{"compound": "N dangling bond back-bonded to two Si with H added, near the interface of Si₃N₄ with the polar faces of Al₀.₂₅Ga₀.₇₅N", "system": "a-Si₃N₄/Al₀.₂₅Ga₀.₇₅N(0001̄) N-face, interface 2, 4.6 Å into the a-Si₃N₄", "method": "DFT-HSE06", "remark": "one site in one model; shallow levels aren't counted; a lower structure may be missing", "thermodynamically stable charge state for all Fermi levels in the Al₀.₂₅Ga₀.₇₅N gap [e]": 0.00}